Simulation summary

Compound  Space group  System  Functional  Remark  Result
CaSi2  No. 166  O–vacancy defect pair (O(i)–V(Ca)), in a hole beside the vacant site  RPBE  not checked against measurements; probably only metastable against splitting into two defects  formation energy relative to the most stable O site in the extreme Ca-rich limit, where a native defect has zero formation energy 2.53 eV; formation energy relative to the most stable O site in the extreme Si-rich limit, where a native defect has zero formation energy 0.28 eV; ΔEf relative to the most stable O site (midpoint chemical potentials) 1.41 eV
Al3V  No. 139  O–vacancy defect pair (O(i)–Vac(Al)), vacancy at the 2b Wyckoff position of Al, Strukturbericht D0_22  r2SCAN  not checked against measurements; it's magnetic in only some functionals  formation energy relative to the most stable O site in the extreme Al-rich limit, where a native defect has zero formation energy 3.23 eV; formation energy relative to the most stable O site in the extreme V-rich limit, where a native defect has zero formation energy 0.68 eV; ΔEf relative to the most stable O site (midpoint chemical potentials) 1.62 eV
Al3Zr  Pm-3m  interstitial O next to a vacancy of Zr  RPBE  not checked against measurements  formation energy relative to the most stable O site in the extreme Al-rich limit, where a native defect has zero formation energy 0.00 eV; formation energy relative to the most stable O site in the extreme Zr-rich limit, where a native defect has zero formation energy 0.70 eV; ΔEf relative to the most stable O site (midpoint chemical potentials) 0.15 eV
HfSi2  Cmcm  interstitial O next to a vacancy of Hf  PBEsol  not checked against measurements  formation energy relative to the most stable O site in the extreme Hf-rich limit, where a native defect has zero formation energy 2.81 eV; formation energy relative to the most stable O site in the extreme Si-rich limit, where a native defect has zero formation energy 0.00 eV; ΔEf relative to the most stable O site (midpoint chemical potentials) 0.97 eV
Al2La  Fd-3m  interstitial O next to a vacancy of La  PBEsol  not checked against measurements  formation energy relative to the most stable O site in the extreme Al-rich limit, where a native defect has zero formation energy 0.29 eV; formation energy relative to the most stable O site in the extreme La-rich limit, where a native defect has zero formation energy 2.68 eV; ΔEf relative to the most stable O site (midpoint chemical potentials) 1.49 eV
Pd2Al3  No. 164  O–vacancy defect pair (O(i)–V(Al)), vacancy on Al Wyckoff site 2d  PBEsol  not checked against measurements; a lower pair with a displaced host atom isn't counted; only metastable, as the same atoms are lower as a pair  formation energy relative to the most stable O site in the extreme Pd-rich limit, where a native defect has zero formation energy 2.12 eV; formation energy relative to the most stable O site in the extreme Al-rich limit, where a native defect has zero formation energy 3.22 eV; ΔEf relative to the most stable O site (midpoint chemical potentials) 2.46 eV